Calculated properties

low-density non-crystalline InGaZnO₄ (mass density 5.24 g/cm³), H atom (of a hydroxyl; nearest O at 0.975 and 2.34 Å; its O has Ga at 1.89 Å (which has 4 O), In at 2.31 Å (4 O)) at interstitial H (charge -1; as a hydroxyl; nearest metals Ga at 2.5 Å, In at 2.8 Å, Zn at 3.1 Å, Ga at 3.2 Å and Zn at 5.4 Å); LAK on r²SCAN geometries (remark: such values missed their lab check, which had only other elements; a learned potential made the glass; it may ionize in a larger cell; metals trap two of the electrons, and in HSE06 such forms are almost never as stable as charge +1; includes a lasting rearrangement of the glass); quadrupole coupling C_Q of ²H 0.272 MHz; field-gradient asymmetry η 0.04